## Al2Ni [No. 62]
vdW-DF-C09 results
near-Fermi-level density of states (DOS, window half-width ≈ 0.4 eV): 0.251 states/eV per atom

## CTe2 [No. 60]
r2SCAN+D3(BJ) results
ρ_calc: 4.233 g/cm3
avg. NN distance r_NN: 1.904 angstrom
lattice parameter a: 6.510 angstrom
b lattice parameter: 8.373 angstrom
unit cell dimension c: 7.692 angstrom
mean distance between the Te site and its first-shell neighbors: 1.904 angstrom

## Rh7Zn [No. 225]
GFN1-xTB (tight binding) results
remark: without LO-TO splitting
highest Γ-point phonon frequency: 223 1/cm

## W2TiMoSe8 [No. 25]
rev-vdW-DF2 results
volume per atom: 21 Å3/atom

## CaCdCu4O6 [Pmm2]
revTPSS results
near-Fermi-level density of states (DOS, window half-width ≈ 0.4 eV): 0.292 states/eV per atom

## YZnSn2 [No. 129], +2.4% uniaxial strain parallel to [100]
PBEsol results
near-Fermi-level density of states (DOS, window half-width ≈ 0.2 eV): 0.412 states/eV per atom
energy difference ΔE with respect to the unstrained lattice: 3.588 meV per atom
uniaxial stress (tension positive): 2.144 GPa

## HfCrN [No. 129], +2% uniaxial strain parallel to [001]
HSE06 results
calculated bandgap: 0.0 eV

## ZnPd2In [No. 225]
M06-SX results
calculated bandgap: 0.0 eV

## zinc-blende Si0.5Sn0.5, (111) in-plane biaxial strain of +0.75%
GLLB-SC results
electron effective mass m*: 0.14 m0

## CdAsP [No. 5], lattice parameters set to CdSbP values
HSE06 results
calculated E_g^dir: 1.525 eV

## Y3SiN [No. 221], lattice parameters set to Y3GeN values
PBEsol results
near-Fermi-level density of states (DOS, window half-width ≈ 0.2 eV): 0.551 states/eV per atom

## Mg4RuAu3 [No. 123]
PBEsol+SOC results
remark: doubtful: it includes the strain energy of another functional's geometry
formation energy from the elements: -0.4 eV/atom